Relaxed structures from a DFT study of the C vacancy at the Si core of the 90° Shockley partial in SiC (F-43m)

They can include metastable forms and reference structures, such as a clean host or a free molecule. Learned potentials proposed many of the starting structures, and made any amorphous part.

The defect in the dipole's cell (C287Si288, charge +3, net moment 1 μB), relaxed in r2SCAN:
575
Lattice="15.0888 -15.1411 0.0158 16.9147 15.1411 -0.0209 0 0 12.3218" pbc="T T T"
C 12.056 -10.414 0.011
Si 13.837 -9.779 0.009
C 8.44 -7.885 0.018
C 13.822 -7.881 0.009
Si 15.608 -7.255 0.007
Si 10.234 -7.245 0.013
C 15.641 -5.362 0.009
C 20.927 -5.382 0.008
C 10.257 -5.304 0.008
Si 22.7 -4.783 0.023
Si 6.59 -4.709 0.005
Si 12.083 -4.708 0.016
Si 17.432 -4.736 0.005
C 22.752 -2.9 0.025
C 27.847 -2.913 0.007
C 12.162 -2.805 0.027
C 17.532 -2.846 0.004
Si 2.865 -2.202 0.003
Si 14.02 -2.195 0.017
C 2.624 -0.312 0.022
C 14.252 -0.307 0.027
Si 16.08 0.328 0.004
C 16.271 2.213 0.003
C 27.272 2.158 0.005
C 11.075 2.351 -0.002
Si 18.081 2.843 -0.003
Si 29.046 2.828 -0.007
Si 12.839 2.913 0.004
C 18.151 4.732 0.002
C 23.548 4.679 0.029
C 12.867 4.77 0.008
Si 25.351 5.321 0.005
Si 14.635 5.385 0.004
Si 19.95 5.35 0.006
C 9.341 7.248 -0.002
C 14.636 7.258 0.007
C 19.965 7.25 0.003
Si 11.106 7.863 0.02
Si 16.401 7.89 0
Si 21.752 7.877 0.006
C 11.082 9.72 0.048
C 16.362 9.775 -0.004
C 21.728 9.785 -0.004
Si 12.829 10.361 0.006
Si 18.123 10.406 -0.009
C 18.03 12.296 -0.018
Si 14.472 12.91 -0.019
Si 10.971 0.507 0.106
Si 23.545 2.751 0.065
Si 24.523 -2.321 0.171
C 25.058 -0.499 0.606
Si 8.828 0.65 0.83
C 26.593 -0.491 1.315
C 13.058 -12.934 1.546
Si 14.817 -12.295 1.548
C 14.741 -10.406 1.548
C 20.039 -10.38 1.533
Si 16.506 -9.771 1.546
C 11.128 -7.885 1.55
C 16.492 -7.885 1.546
C 21.778 -7.883 1.539
Si 18.262 -7.252 1.545
C 18.291 -5.371 1.545
C 7.538 -5.307 1.549
Si 20.067 -4.753 1.547
Si 9.345 -4.686 1.532
C 20.146 -2.871 1.541
C 3.815 -2.826 1.55
C 9.353 -2.629 1.504
Si 5.578 -2.171 1.54
Si 16.696 -2.206 1.543
C 22.168 -0.383 1.49
C 16.925 -0.319 1.53
Si 18.76 0.31 1.5
Si 30.178 0.313 1.51
C 3.273 2.223 1.53
C 18.957 2.197 1.53
C 8.465 2.317 1.458
Si 20.796 2.8 1.535
Si 4.989 2.895 1.513
Si 15.431 2.857 1.545
Si 10.227 2.981 1.531
C 15.494 4.739 1.545
C 20.844 4.705 1.544
C 26.244 4.664 1.539
C 10.221 4.809 1.537
Si 6.695 5.409 1.511
Si 11.998 5.399 1.546
Si 17.277 5.369 1.542
C 22.663 7.245 1.55
C 17.289 7.258 1.542
Si 13.751 7.882 1.548
Si 19.067 7.884 1.54
C 13.715 9.754 1.549
C 19.036 9.782 1.535
Si 15.463 10.398 1.536
Si 20.808 10.415 1.53
C 15.374 12.283 1.523
Si 17.11 12.93 1.521
C 16.9 14.822 1.517
Si 11.131 -9.81 1.552
Si 7.539 -7.256 1.558
Si 12.929 -7.257 1.55
Si 23.547 -7.285 1.551
C 23.542 -5.443 1.56
C 12.96 -5.349 1.553
Si 25.292 -4.832 1.626
Si 14.772 -4.732 1.55
C 14.87 -2.836 1.553
Si 21.923 -2.272 1.555
Si 26.966 -2.326 1.555
Si 11.312 -2.133 1.561
C 5.345 -0.281 1.584
C 11.654 -0.27 1.643
Si 3.475 0.34 1.555
Si 13.47 0.348 1.59
C 13.641 2.228 1.551
Si 26.27 2.721 1.552
Si 22.652 5.317 1.568
C 11.99 7.251 1.558
C 25.263 -2.992 1.716
C 24.384 2.105 1.657
Si 23.919 0.231 1.869
C 29.284 -0.335 3.009
Si 21.34 0.267 3.02
Si 27.403 0.264 2.962
Si 7.588 2.953 3.013
C 7.59 4.794 3.039
C 15.726 -12.927 3.086
Si 17.47 -12.286 3.087
C 12.052 -10.421 3.089
C 17.401 -10.405 3.085
Si 13.834 -9.784 3.087
Si 19.151 -9.761 3.079
C 8.439 -7.89 3.098
C 13.822 -7.886 3.088
C 19.134 -7.892 3.083
Si 15.608 -7.258 3.086
Si 20.896 -7.272 3.082
Si 10.234 -7.249 3.086
C 15.642 -5.366 3.087
C 20.903 -5.418 3.087
C 10.25 -5.301 3.078
Si 22.669 -4.843 3.093
Si 6.617 -4.716 3.095
Si 12.082 -4.709 3.091
Si 17.432 -4.737 3.085
C 22.674 -3.019 3.091
C 27.85 -2.9 3.102
C 12.152 -2.803 3.102
C 17.53 -2.849 3.083
C 6.583 -2.734 3.09
Si 8.42 -2.337 3.076
Si 2.866 -2.204 3.086
Si 14.026 -2.196 3.096
Si 19.325 -2.225 3.079
C 2.651 -0.312 3.085
C 14.281 -0.31 3.114
C 19.541 -0.337 3.058
Si 0.831 0.324 3.07
Si 16.107 0.327 3.087
Si 6.098 0.457 3.135
C 16.281 2.212 3.082
C 21.657 2.154 3.097
C 27.247 2.163 3.064
C 5.869 2.303 3.056
C 11.032 2.305 3.076
Si 18.09 2.841 3.076
Si 29.035 2.817 3.059
Si 12.816 2.891 3.084
C 18.156 4.733 3.08
C 23.545 4.677 3.13
C 12.853 4.755 3.088
Si 25.351 5.315 3.087
Si 9.346 5.417 3.075
Si 14.629 5.378 3.085
Si 19.955 5.35 3.084
C 9.34 7.259 3.083
C 14.632 7.252 3.087
C 19.971 7.256 3.081
Si 11.11 7.858 3.104
Si 16.399 7.887 3.082
Si 21.761 7.88 3.086
C 11.092 9.705 3.131
C 16.361 9.773 3.077
C 21.742 9.807 3.076
Si 12.828 10.364 3.095
Si 18.123 10.405 3.073
C 18.031 12.296 3.063
Si 14.467 12.919 3.055
Si 10.815 0.467 3.166
Si 23.534 2.751 3.187
Si 24.356 -2.346 3.268
C 23.842 -0.513 3.733
Si 8.381 0.43 4.161
C 22.302 -0.503 4.406
C 26.735 -0.379 4.547
C 8.462 2.295 4.515
C 13.045 -12.937 4.621
Si 14.812 -12.3 4.624
C 14.737 -10.409 4.627
C 20.043 -10.377 4.62
Si 11.149 -9.788 4.63
Si 16.504 -9.774 4.625
C 11.138 -7.873 4.626
C 16.489 -7.888 4.626
C 21.782 -7.884 4.621
Si 7.538 -7.259 4.642
Si 12.935 -7.253 4.627
Si 18.259 -7.256 4.622
Si 23.548 -7.275 4.64
C 18.286 -5.378 4.626
C 23.544 -5.426 4.646
C 7.541 -5.316 4.635
C 12.965 -5.35 4.626
Si 20.06 -4.767 4.625
Si 9.354 -4.709 4.628
Si 14.775 -4.733 4.628
C 20.133 -2.894 4.623
C 3.814 -2.833 4.625
C 14.877 -2.84 4.629
C 9.377 -2.718 4.619
Si 21.906 -2.329 4.613
Si 26.96 -2.27 4.632
Si 5.569 -2.171 4.642
Si 11.301 -2.159 4.646
Si 16.698 -2.206 4.624
C 5.282 -0.286 4.637
C 16.928 -0.319 4.624
Si 3.469 0.34 4.624
Si 18.742 0.314 4.605
Si 30.157 0.31 4.568
Si 13.465 0.353 4.647
C 3.28 2.225 4.61
C 13.635 2.229 4.627
C 18.945 2.203 4.619
Si 20.776 2.815 4.623
Si 26.341 2.802 4.637
Si 4.998 2.899 4.605
Si 10.201 2.949 4.6
Si 15.434 2.856 4.622
C 15.493 4.739 4.624
C 20.837 4.716 4.629
C 26.28 4.709 4.623
C 10.217 4.791 4.615
Si 6.703 5.403 4.59
Si 11.992 5.391 4.629
Si 17.279 5.368 4.622
C 11.989 7.246 4.641
C 17.289 7.257 4.621
C 22.66 7.251 4.632
Si 13.751 7.877 4.629
Si 19.069 7.883 4.622
C 13.718 9.747 4.629
C 19.037 9.78 4.614
Si 15.464 10.4 4.616
Si 20.809 10.412 4.619
C 15.374 12.289 4.601
Si 17.112 12.932 4.6
C 16.901 14.824 4.579
Si 25.301 -4.821 4.685
C 25.278 -2.972 4.741
C 11.573 -0.267 4.695
C 24.558 2.14 4.742
Si 22.645 5.329 4.651
Si 24.988 0.258 4.954
C 7.984 -0.284 5.947
Si 21.513 0.258 6.05
Si 8.336 -2.161 6.128
C 19.628 -0.34 6.105
C 29.366 -0.338 6.123
Si 27.569 0.263 6.08
Si 6.113 0.387 6.149
C 21.689 2.155 6.139
C 5.895 2.255 6.135
Si 7.6 2.929 6.084
C 7.592 4.779 6.12
C 18.038 12.301 6.144
Si 14.472 12.91 6.142
C 15.723 -12.926 6.163
Si 17.467 -12.284 6.162
C 12.055 -10.414 6.172
C 17.402 -10.4 6.163
Si 13.837 -9.779 6.17
Si 19.151 -9.745 6.155
C 8.441 -7.888 6.181
C 13.822 -7.881 6.169
C 19.14 -7.874 6.161
Si 10.237 -7.254 6.168
Si 15.607 -7.256 6.168
Si 20.907 -7.253 6.161
C 15.641 -5.363 6.169
C 20.927 -5.383 6.168
C 10.265 -5.325 6.157
Si 22.7 -4.783 6.185
Si 6.599 -4.708 6.179
Si 12.088 -4.72 6.166
Si 17.432 -4.736 6.166
C 22.751 -2.9 6.186
C 27.847 -2.913 6.168
C 6.542 -2.799 6.168
C 12.176 -2.818 6.164
C 17.533 -2.846 6.165
Si 2.878 -2.2 6.17
Si 14.031 -2.2 6.168
Si 19.336 -2.222 6.156
C 2.66 -0.309 6.166
C 14.28 -0.312 6.171
Si 0.827 0.325 6.15
Si 16.098 0.327 6.158
C 16.275 2.213 6.163
C 27.271 2.158 6.166
C 11.054 2.344 6.157
Si 18.084 2.844 6.158
Si 23.545 2.75 6.227
Si 29.046 2.828 6.153
Si 12.835 2.912 6.165
C 18.153 4.734 6.164
C 23.548 4.678 6.191
C 12.862 4.767 6.169
Si 25.351 5.319 6.167
Si 9.347 5.405 6.153
Si 14.634 5.385 6.166
Si 19.951 5.352 6.167
C 9.341 7.249 6.162
C 14.635 7.258 6.168
C 19.967 7.253 6.164
Si 11.106 7.863 6.183
Si 16.402 7.891 6.162
Si 21.754 7.879 6.17
C 11.082 9.72 6.21
C 16.365 9.777 6.157
C 21.734 9.79 6.158
Si 12.829 10.361 6.167
Si 18.127 10.409 6.155
Si 24.523 -2.321 6.332
Si 10.991 0.52 6.264
C 25.057 -0.499 6.767
Si 8.76 0.528 7.417
C 26.592 -0.491 7.476
C 9.407 -2.746 7.628
C 8.45 2.321 7.631
C 13.059 -12.933 7.704
Si 14.818 -12.294 7.705
C 14.742 -10.404 7.708
C 20.038 -10.368 7.685
Si 11.13 -9.808 7.714
Si 16.507 -9.771 7.704
C 11.127 -7.884 7.712
C 16.491 -7.884 7.706
C 21.78 -7.885 7.696
Si 12.928 -7.256 7.711
Si 18.262 -7.252 7.703
Si 23.547 -7.284 7.713
Si 7.541 -7.245 7.723
C 18.29 -5.371 7.706
C 23.542 -5.442 7.722
C 7.548 -5.304 7.712
C 12.959 -5.349 7.713
Si 20.066 -4.754 7.708
Si 9.36 -4.68 7.684
Si 14.77 -4.732 7.711
C 20.146 -2.871 7.703
C 3.836 -2.812 7.714
C 14.868 -2.836 7.713
Si 21.923 -2.272 7.716
Si 26.966 -2.326 7.716
Si 5.615 -2.152 7.726
Si 11.318 -2.172 7.694
Si 16.695 -2.206 7.704
C 22.168 -0.383 7.652
C 5.388 -0.257 7.735
C 11.699 -0.294 7.747
C 16.928 -0.319 7.691
Si 3.492 0.35 7.703
Si 13.499 0.348 7.717
Si 18.762 0.311 7.662
Si 30.18 0.314 7.665
C 3.274 2.229 7.684
C 13.64 2.227 7.705
C 18.958 2.198 7.692
Si 26.271 2.722 7.713
Si 20.797 2.802 7.696
Si 4.986 2.912 7.667
Si 15.432 2.858 7.704
Si 10.207 2.961 7.702
C 15.494 4.74 7.705
C 20.845 4.707 7.705
C 26.244 4.664 7.701
C 10.22 4.797 7.702
Si 22.653 5.321 7.73
Si 6.699 5.406 7.662
Si 11.993 5.392 7.71
Si 17.278 5.371 7.704
C 11.989 7.247 7.719
C 22.666 7.248 7.711
C 17.291 7.261 7.703
Si 13.75 7.879 7.71
Si 19.071 7.89 7.702
C 13.715 9.753 7.71
C 19.044 9.788 7.697
Si 15.464 10.398 7.698
Si 20.82 10.426 7.698
C 15.375 12.283 7.683
Si 17.111 12.931 7.681
C 16.904 14.823 7.665
Si 25.292 -4.832 7.788
C 24.385 2.106 7.818
C 25.263 -2.992 7.877
Si 23.919 0.231 8.031
C 9.096 -0.284 9.077
Si 27.405 0.265 9.122
C 15.721 -12.926 9.243
Si 17.464 -12.283 9.245
C 17.4 -10.402 9.243
Si 13.835 -9.781 9.248
Si 19.149 -9.756 9.236
C 19.134 -7.889 9.242
Si 15.607 -7.256 9.248
Si 20.896 -7.272 9.239
C 20.904 -5.418 9.247
C 10.251 -5.304 9.243
Si 17.43 -4.737 9.247
C 17.526 -2.848 9.246
Si 2.866 -2.201 9.242
Si 19.323 -2.225 9.242
Si 8.584 -2.126 9.198
C 2.637 -0.308 9.225
C 19.538 -0.337 9.222
C 29.287 -0.334 9.167
Si 0.826 0.325 9.219
Si 16.102 0.328 9.244
Si 21.338 0.267 9.182
C 11.016 2.244 9.23
C 16.28 2.213 9.241
C 27.248 2.164 9.225
C 5.827 2.353 9.222
Si 18.089 2.842 9.236
Si 29.036 2.819 9.22
Si 12.798 2.869 9.245
Si 7.571 2.972 9.18
C 12.847 4.74 9.247
C 18.157 4.735 9.241
C 7.583 4.809 9.202
Si 25.351 5.32 9.249
Si 9.345 5.414 9.237
Si 14.624 5.371 9.246
Si 19.957 5.355 9.244
C 14.629 7.248 9.248
C 9.34 7.257 9.244
C 19.976 7.262 9.242
Si 16.398 7.885 9.243
Si 21.769 7.896 9.247
C 16.361 9.772 9.238
C 21.762 9.826 9.237
Si 18.123 10.406 9.234
C 18.03 12.296 9.222
Si 14.467 12.919 9.215
C 12.052 -10.418 9.251
C 8.44 -7.887 9.259
C 13.821 -7.882 9.251
Si 10.232 -7.239 9.251
C 15.639 -5.364 9.25
Si 22.669 -4.842 9.254
Si 6.646 -4.653 9.256
Si 12.075 -4.709 9.254
C 22.674 -3.018 9.252
C 27.85 -2.9 9.263
C 12.15 -2.801 9.262
C 6.648 -2.673 9.252
Si 14.017 -2.196 9.255
C 14.27 -0.308 9.269
Si 10.864 0.366 9.272
C 21.656 2.155 9.259
Si 23.534 2.752 9.348
C 23.545 4.678 9.291
Si 11.11 7.857 9.265
C 11.092 9.704 9.291
Si 12.828 10.364 9.256
Si 24.356 -2.345 9.429
Si 5.987 0.509 9.351
C 23.842 -0.513 9.895
Si 8.09 0.531 10.38
C 22.301 -0.503 10.568
C 26.737 -0.379 10.707
Si 30.156 0.31 10.727
C 8.44 2.327 10.711
C 16.9 14.825 10.737
C 13.044 -12.937 10.781
Si 14.811 -12.3 10.785
C 14.738 -10.409 10.788
C 20.033 -10.364 10.788
Si 11.149 -9.783 10.794
Si 16.504 -9.774 10.786
C 11.136 -7.865 10.792
C 16.489 -7.888 10.788
C 21.78 -7.878 10.783
Si 18.259 -7.256 10.784
Si 23.548 -7.274 10.799
Si 7.54 -7.245 10.798
Si 12.933 -7.247 10.792
C 18.286 -5.378 10.787
C 23.544 -5.425 10.807
C 7.546 -5.305 10.796
C 12.96 -5.342 10.794
Si 20.06 -4.768 10.785
Si 25.302 -4.82 10.846
Si 9.353 -4.67 10.791
Si 14.77 -4.729 10.792
C 20.132 -2.895 10.784
C 3.806 -2.836 10.78
C 14.867 -2.835 10.795
C 9.393 -2.73 10.799
Si 21.905 -2.329 10.774
Si 26.961 -2.27 10.792
Si 5.562 -2.155 10.776
Si 11.289 -2.16 10.82
Si 16.691 -2.205 10.788
C 5.156 -0.286 10.809
C 16.913 -0.318 10.788
Si 3.406 0.336 10.789
Si 13.446 0.349 10.81
Si 18.734 0.315 10.767
C 3.255 2.227 10.775
C 13.635 2.225 10.786
C 18.943 2.203 10.78
Si 20.775 2.816 10.783
Si 26.342 2.803 10.798
Si 4.967 2.918 10.771
Si 10.2 2.924 10.76
Si 15.43 2.854 10.781
C 15.492 4.737 10.784
C 20.838 4.717 10.789
C 26.28 4.71 10.783
C 10.218 4.775 10.772
Si 22.646 5.333 10.811
Si 6.694 5.412 10.751
Si 11.989 5.384 10.789
Si 17.278 5.367 10.782
C 11.988 7.241 10.801
C 17.289 7.256 10.782
C 22.663 7.255 10.792
Si 13.75 7.874 10.789
Si 19.068 7.883 10.781
C 13.717 9.745 10.789
C 19.036 9.778 10.774
Si 15.462 10.399 10.776
Si 20.809 10.414 10.773
C 15.372 12.288 10.761
Si 17.109 12.931 10.758
C 25.278 -2.971 10.901
C 11.583 -0.272 10.851
C 24.559 2.141 10.902
Si 24.99 0.258 11.115
C 7.769 -0.291 12.072
Si 21.512 0.258 12.21
Si 27.57 0.263 12.241
Si 7.562 2.961 12.241
C 15.715 -12.927 12.329
Si 17.458 -12.284 12.329
C 17.399 -10.4 12.328
Si 19.148 -9.744 12.325
C 19.14 -7.874 12.326
Si 20.906 -7.251 12.324
C 6.518 -2.808 12.322
Si 19.335 -2.223 12.316
Si 8.294 -2.137 12.251
C 19.625 -0.34 12.265
C 29.368 -0.338 12.285
Si 0.81 0.322 12.32
Si 6.007 0.365 12.305
C 21.688 2.155 12.3
C 5.871 2.253 12.294
C 7.582 4.796 12.291
Si 9.348 5.404 12.307
